Hf1 Mo9 Ti2 (space group Immm, orthorhombic) was studied in DFT-HSE06, where its calculated band gap equals 0.00 eV.
Within DFT-r2SCAN, a (010) film of W2MoVO8 (about 10 Å thick (on the ordered crystal's own axes)) (remark: doubtful) is found to have a work function of 5.01 eV.
Within DFT-HSE06, Cd1 Hg2 Mg1 S4 (space group I-42m, tetragonal) is found to have a calculated band gap of 1.71 eV.
Ir4Rh2Co2Al7Ga (space group Cm) (middle pair) was studied in DFT-PBEsol (remark: doubtful), where its density of states within about 0.4 eV of the Fermi level equals 0.388 states/eV per atom.
Within MACE-MPA-0 (machine-learned potential), Cd1 Sn1 Te2 (space group P4/mmm, tetragonal) is found to have an elastic Debye temperature of 182.6 K.
Within PET-OMat-S (machine-learned potential), a neutral vacant Sc site (Va_Sc) (site 2 of 2) in N5 Sc4 Ti1 (space group I4/mmm, tetragonal) (50-atom supercell, elemental reference states) is found to have a defect formation energy of 5.33 eV.
A substitutional Zr impurity at the Ti site (Zr_Ti) (next to 6 V) in Ti5 V7 (space group P-3m1, trigonal) (site fraction 1/15) was studied in PET-OMat-S (machine-learned potential), where its substitution energy equals 0.39 eV.
A sheet of Hf3TiS4Se4 was studied in DFT-r2SCAN, where its electron affinity equals 5.42 eV.
Pt3PdSe8 (space group R-3m) was studied in r²SCAN+D3(BJ)-ATM, where its calculated band gap equals 0.00 eV.
Ag substituting for Mg in Ba2MgGa7 (space group P-4m2) (1 in 4) was studied in DFT-PBEsol, where its density of states within about 0.4 eV of the Fermi level equals 0.312 states/eV per atom.
Within PET-OMat-S (machine-learned potential), In substituting for Sb in TiV5Sb2 (space group P-4m2) (1 in 8) is found to have a substitution energy of 1.38 eV.
CaAl2Te4 (space group P4/nbm) was studied in GAM (remark: without LO-TO splitting), where its top optical phonon equals 327 cm-1.